Computed values

PBEsol+D3 gives MgZn3Ge2Si2N8 (space group P1) (remark: doubtful: it includes the strain energy of another functional's geometry) an energy of mixing ΔE_mix (reference states: Mg2GeSiN4 and Zn2GeSiN4, both in space group Pc) of 3.370 meV atom⁻¹.